r2SCAN meta-GGA run on wurtzite GaN, fluorine interstitial neighboring a cadmium atom occupying a gallium lattice site, charge -1, C1 but nearly Cs symmetry, local vibrational mode: the 2nd highest of 8, mostly of atoms other than the defect's F finished: normalized kinetic energy distribution (KED) weight in the mode for a neighboring N atom 2.33 Å away from the defect's F = 0.79, proportion of the vibrational mode's kinetic energy localised on the fluorine of the defect = 0.06, normalized kinetic energy distribution (KED) weight in the mode for a neighboring N atom 2.27 Å away from the defect's F = 0.03
RPBE//r²SCAN+rVV10 run on otherwise clean Si0.5Ge0.5(001)-(2×1) coherently strained to Si (−2.0% strain), reaction PHC(CH3)3* → PC(CH3)3* + H* (decomposition of an adsorbed fragment; the group's H moves to a surface Ge atom that is three or more bonds from its site, and its P atom bonds to a surface Si atom that is two bonds from its site) at the two atoms of one dimer (Si-PHC(CH3)3 and Si-H), in-plane supercell area 2.36 nm² (remark: r2SCAN+rVV10 missed its lab check on barriers; may be too high, as neighbouring dimers tilt alike at a saddle; one random arrangement of the alloy) finished: forward reaction barrier, Ea,fwd = 0.73 eV, ΔE‡_rev = 0.85 eV
ωB97M-V/SMD//B3LYP-D4 with no outer waters run on [Sn(C2H4NO2)(OH)(H2O)] (solvent: water), distorted seesaw, singlet, ligand bound by 1 amine N and 1 carboxyl O; ligand, in any protonation state: glycinate finished: ε_HOMO = -9.016 eV, lowest unoccupied MO energy (orbital may be spatially diffuse) = 0.755 eV, continuum solvation free energy ΔG_solv = -154.2 kJ mol⁻¹, dipole moment = 15.64 D
DD-r²SCAN run on anatase TiO2, iron atom occupying a titanium lattice site, μ_tot(q = +1) = 3 μB, μ_tot(q = 0) = 4 μB (remark: the same atoms are lower as another defect; such barriers missed their lab check, and real ones can be far lower) finished: ΔEb for e⁻ capture (Marcus), initial charge state +1 = 0.92 eV
PW6B95-D3(BJ)//ωB97X-D3(BJ) run on product complex (PC) for IrF6 + CH3SH → Ir(CH3S)F5 + HF (protolysis, gas phase), quartet PES (remark: not checked against measurements; strong spin-orbit coupling is left out) finished: enthalpy relative to the separated reactants at 298 K = -158.8 kJ mol⁻¹
HSE06 hybrid DFT run on β-Ga2O3, lithium atom occupying a gallium lattice site neighboring an iron atom occupying a gallium lattice site, charge -2, spin 5/2, on the Ga site with 6 O at a mean 2.00 Å and the Ga site with 6 O at a mean 2.00 Å, about C1 symmetry, nucleus: O with 2 Ga at 1.82 to 1.92 Å and 1 Fe at 2.03 Å, 2.03 Å from the atom with the most spin finished: oxygen-17 hyperfine interaction tensor eigenvalue closest to zero = -9.20 MHz, intermediate-magnitude principal value of the ¹⁷O hyperfine tensor = -11.0 MHz, largest-magnitude principal value of the ¹⁷O hyperfine tensor = -17.3 MHz, core spin-polarisation contribution to A_iso(¹⁷O) = 2.46 MHz
r²SCAN molecular dynamics run on monolayer of MoS2, then modified (S replaced by Cl: 2.9 per nm²), recoil ejection of MoCl from the surface, kick along the outward normal to the group MoCl as a whole with ligands that it shared with its neighbours, which has 4 Mo-S, 1 Mo-Cl and 2 Cl-Mo bonds to the surface and whose Mo lies 1.90 Å below the highest atom, 1.40 nm² cell at 0 K, one trajectory after a recoil of 14.76 eV, the departing fragment being the kicked atoms with any ligands that hung on them, less any that have broken away finished: peak force opposing the fragment's departure = 9.28 eV/Å, Δz at F_max for the departing fragment = 0.66 angstrom
r²SCAN+rVV10 run on hydroxylated monoclinic ZrO2(001), with 7.5 bridging OH per nm², after adsorbing 3.7 HF per nm², 1.07 nm² cell finished: Ev of the slab's upper half relative to E_vac = -7.53 eV, LUMO level of the upper half of the slab relative to vacuum = -3.11 eV
HSE06 hybrid DFT run on alpha-Al2O3 (space group R-3c), yttrium atom occupying an aluminum lattice site neighboring a nitrogen atom occupying an oxygen lattice site, charge-state-specific ground-state geometry (remark: the supercell may bias an open shell's anisotropy; its two charges lie on unlike sites or axes; not checked against measurements) finished: CTL (+1/0) referenced to the valence band edge, cell volume changed hydrostatically by -1.5% = 1.800 eV, CTL (+1/0) referenced to the valence band edge, cell volume changed hydrostatically by +1.5% = 1.808 eV, (+1/0) charge transition level above the VBM at -2% biaxial strain in the (001) plane = 1.911 eV, (+1/0) charge transition level above the VBM at +2% biaxial strain in the (001) plane = 1.519 eV, (+1/0) charge transition level above the VBM at -1% strain under uniaxial stress along [100], most favorable defect orientation = 1.852 eV, (+1/0) charge transition level above the VBM at +1% strain under uniaxial stress along [100], most favorable defect orientation = 1.809 eV
PBEsol ΔSCF on r²SCAN geometries run on sphalerite-type CdTe, lead atom occupying a cadmium lattice site, charge +2, atom: Cd with 4 Te at 2.81 to 2.93 Å, 4.7 Å from the defect (remark: such values missed their lab check, which had only other elements; less sure, as charge may have moved towards the hole) finished: Cd 3d core-level binding energy shift from the defect-free crystal = 0.50 eV
binary-encounter-Bethe (BEB) theory on G0W0 levels//ωB97X-D3(BJ) run on gaseous InHCl, name: chlorohydridoindium (remark: this method missed its lab check) finished: maximum total ionisation cross section by electron impact = 8.59 Å²
PBEsol on HSE06 geometries run on diamond cubic Si, chromium interstitial neighboring a zinc substitutional, charge q = 0, electron spin 2, symmetry ≈ Cs finished: sum of Cr atomic spin populations = 2.94 electrons, sum of Si atomic spin populations = 1.06 electrons, sum of Zn atomic spin populations = 0.00 electrons
RPBE//rev-vdW-DF2 run on CO loss from Rh(CH2CHCH2)(CO)2* to give Rh(CH2CHCH2)(CO)* and CO* on Rh(211) with a pre-existing adlayer of 7.5 CO per nm², slab cell with a surface area of 1.07 nm² finished: transition-state energy referenced to the vapour-phase reactant = 1.60 eV
harmonic transition-state theory on RPBE//rev-vdW-DF2 run on WCl6* + Si* → WCl5* + SiCl* on Si-terminated tetragonal WSi2(112) with a Si precoverage of 14.5 per nm², slab cell with a surface area of 1.24 nm² (remark: the surface itself rearranges; the layer rearranges into a lower form than its reference; the search may have missed a lower arrangement of the layer) finished: log10 kb (s⁻¹ per site, unit coverages) at 300 °C = -5.0
RPBE//rev-vdW-DF2 run on HfSi(210) surface reaction SiF3CH3* → SiF2CH3* + F* (Si-terminated slab, cell edges b < c < a) (remark: not checked against measurements) finished: energy of reaction with all species adsorbed separately = -0.33 eV
HSE06 hybrid DFT run on beta-Si3N4 (space group P63/m), Hf on Si's site next to Si on N's site, in its lowest form at each charge (remark: not checked against measurements) finished: relaxation volume in charge state 0 = 14.1 Å³
PBEsol on HSE06 geometries run on zinc-blende GaAs (space group F-43m), arsenic-site vacancy neighboring a beryllium atom occupying a gallium lattice site, charge +1, spin 1/2, about Cs symmetry, nucleus: As with 4 Ga at 2.45 to 2.46 Å, 6.19 Å from the atom with the most spin (remark: this charge is never the stable one) finished: quadrupole coupling constant e²qQ/h of ⁷⁵As = -5.08 MHz, spin density integrated over the atom's Voronoi cell = 0.013 electrons
BEEF-vdW on rev-vdW-DF2 geometries run on clean Au(111), ordered monolayer of the alkyne C8H6 (R-C≡CH → RCC* + ½ H2, R = phenyl), 3.43 molecules per square nanometre, with 1 in the computational cell (remark: not checked against measurements; without the herringbone reconstruction) finished: SAM formation energy per molecule vs the unfunctionalized surface and gas-phase precursor (negative if exothermic) = 0.31 eV, work function Φ of the uncoated substrate = 5.37 eV
r²SCAN+rVV10 run on clean Ir(111), band of the umbrella of CH3 bonded to C (mixed with the antisymmetric deformation of CH3 bonded to C; one mode per cell) at the reacting site after the step Pt(MeCp)Me3 → Pt(MeCp)Me2* + Me*, 1.0 nm² per periodic cell (remark: not checked against measurements; other bonds also changed, which the equation doesn't show; the product may have lower forms) finished: IR intensity per cell with the field normal to the surface = 2.5 km/mol
r²SCAN+rVV10 on rescaled r²SCAN geometries run on Ti5Si3 (space group P63/mcm), helium interstitial, He(g) → He at the minimum-energy site, 3 Ti in its coordination shell (remark: not checked against measurements) finished: dissolution energy neglecting zero-point vibrations = 2.24 eV, zero-point-corrected dissolution energy (zero-point term from r²SCAN) = 2.32 eV
PBEsol on rescaled r²SCAN geometries run on OsSi (space group Pm-3m), unsupported (100) film with a thickness of 0.44 nm, made, 3 atomic layers, Si-terminated on both sides, T = 300 K, transport along [010] (remark: not checked against measurements) finished: width-normalised ballistic conductance for a chemical potential shift of -0.2 eV = 5.18 G₀/nm, width-normalised ballistic conductance for a chemical potential shift of -0.1 eV = 4.40 G₀/nm, width-normalised ballistic conductance for a chemical potential shift of +0.1 eV = 4.88 G₀/nm, width-normalised ballistic conductance for a chemical potential shift of +0.2 eV = 4.95 G₀/nm
PBEsol on HSE06 geometries run on C (space group Fd-3m), Mg on C's site next to O on C's site, charge 0, spin 1, about Cs symmetry, nucleus: C with 3 C at 1.49 to 1.50 Å and 1 Mg at 2.43 Å, with the most spin (remark: the ground state is unsure) finished: carbon-13 contact hyperfine coupling = 51.3 MHz, axial component b of the carbon-13 hyperfine tensor (A∥ = a + 2b) = 34.9 MHz, spin density integrated over the atom's Voronoi cell = 0.590 electrons
r2SCAN meta-GGA run on glassy In2O3, O atom (bonded to 3 In; 3.79 Å from the defect) at interstitial H (charge -1; as a hydroxyl; nearest metals In at 2.5 Å, In at 2.6 Å, In at 2.8 Å, In at 2.8 Å and In at 3.0 Å) (remark: such values missed their lab check; a learned potential made the glass; it may ionize in a larger cell; metals trap two of the electrons, and in HSE06 such forms are almost never as stable as charge +1; includes a lasting rearrangement of the glass) finished: ¹⁷O quadrupole coupling C_Q (eQV_zz/h) = 3.25 MHz, asymmetry ηQ of the quadrupole coupling tensor = 0.73
r²SCAN on HSE06 geometries run on wurtzite AlN (space group P63mc), Zn on Al's site next to a vacancy of Al, charge -1, spin 3/2, about Cs symmetry, nucleus: Al with 4 N at 1.84 to 1.89 Å, 1.84 Å from the atom with the most spin, mean of 2 alike finished: quadrupole coupling constant CQ(²⁷Al) = -4.28 MHz, spin density integrated over the atom's Voronoi cell = 0.002 electrons
HSE06 (partly with r²SCAN force constants) + T-matrix run on 3C-SiC (space group F-43m), phosphorus interstitial, charge state +5 (remark: not checked against measurements; the defect's scattering is probably a little low; a charged defect's resonance can depend on the cell's size) finished: ν_res, lowest resonant scattering frequency of phonons, sharp or broad, from phase shifts = 7.7 THz
HSE06 on r²SCAN geometries run on amorphous indium-zinc oxide (1:2 In:Zn), O atom (bonded to 4 In; 2.77 Å from the defect) at interstitial H (charge -1; as H on metal; nearest metals Zn at 1.6 Å, In at 2.2 Å, Zn at 2.4 Å, In at 3.1 Å and Zn at 3.1 Å) (remark: such values missed their lab check; a learned potential made the glass; usually not the lowest form at this charge) finished: ¹⁷O quadrupole coupling C_Q (eQV_zz/h) = -2.82 MHz
r²SCAN + transition-state theory with a kT/h prefactor run on regular Si-O bond near the interface of SiO2 on Si0.75Ge0.25(001) strained to Si, 0.8 Å into the amorphous SiO2 from interface 1, total charge 0, reaction: Si-O + H2O → Si-OH + H-O (remark: one path at one site in one model; the bonds that change differ from those named; not checked against measurements) finished: log10 kf (kf in s⁻¹, ZPE-corrected) at 125 °C = -12.4, log10 kf (kf in s⁻¹, ZPE-corrected) at 400 °C = -1.8, log10 k_−1 (k_−1 in s⁻¹, reverse step, ZPE-corrected) at 125 °C = 7.2, log10 k_−1 (k_−1 in s⁻¹, reverse step, ZPE-corrected) at 400 °C = 9.8
PBEsol with a finer k-mesh on r²SCAN+rVV10 geometries run on zero-bias junction of FE Hf0.5Zr0.5O2(001) (Pca2_1) with O-terminated IrO2(100) on both sides, 8 cation planes thick, ordered alloy, rutile IrO2 strained to fit the film, abrupt single-domain model, polarization counted from cubic fluorite, with 1 O added for each outermost cation at its top interface, polarized toward the top interface (remark: not checked against measurements; the reference film became distorted at an interface; includes any change in the interface's reconstruction) finished: formation energy of the O-rich interface from the stoichiometric one, referenced to O2 at 0 K without correction = -0.34 eV per O added
rev-vdW-DF2 run on silylated α-cristobalite SiO2(101) (OSiMe3 coverage 2.4 nm⁻², OH coverage 2.4 nm⁻²), band of the Si-C stretch of CH3 bonded to Si (one mode per cell) at the reacting site after the step O-H* + HfCl4 → O-HfCl3* + HCl, 1.6 nm² per periodic cell (remark: one of several forms of this termination; the product may have lower forms) finished: avg. bond length (stretching bonds) = 1.875 angstrom
HSE06 on r²SCAN geometries run on amorphous InGaZnO_x (In/Ga/Zn molar ratio 2/1/1), In atom (neighbours O at 2.13, 2.16, 2.17 and 2.28 Å; H at 1.75 Å; nearest metal Ga at 3.16 Å; 1.75 Å from the defect) at two interstitial H from a split H2 (charge 0; as one H on metal and a hydroxyl; the metals nearest to either H are In at 1.7 Å, Zn at 2.5 Å, Ga at 2.6 Å, In at 2.6 Å and Ga at 3.0 Å) (remark: such values missed their lab check, which had only other elements; a learned potential made the glass; the structure isn't a minimum in HSE06) finished: nuclear quadrupole interaction constant C_Q(¹¹⁵In) = -336 MHz, asymmetry ηQ of the quadrupole coupling tensor = 0.68
HSEsol run on monoclinic HfO2, lutetium atom occupying a hafnium lattice site neighboring a fluorine atom occupying an oxygen lattice site, charge-state-specific ground-state geometry (remark: not checked against measurements) finished: (+1/0) thermodynamic transition level above the valence band edge = 0.20 eV, pressure dependence of the (+1/0) level above EV, d(ET − EV)/dP = 10 meV/GPa, ∂(E_CBM − ε(+1/0))/∂P = 1 meV/GPa
r2SCAN meta-GGA run on amorphous In-Zn oxide (In:Zn = 5:1), In atom (neighbours O at 2.06, 2.14, 2.18 and 2.24 Å; nearest metal In at 3.29 Å; 1.95 Å from the defect) with the most spin in its sphere at an O vacancy with one H 2.5 Å away (charge 0; as H on metal; the missing O was bonded to 3 In and 1 Zn; the metals nearest to the vacant site are In at 2.0 Å, In at 2.4 Å, In at 2.5 Å, In at 2.5 Å and Zn at 3.7 Å) (remark: a learned potential made the glass; it may ionize in a larger cell; this form is never the stable one in HSE06) finished: s-orbital spin population in the atom's PAW sphere = 0.110 electrons, α minus β p-electron population in the atom's PAW sphere = 0.082 electrons, net spin of d character in the atom's projector augmented-wave sphere = 0.003 electrons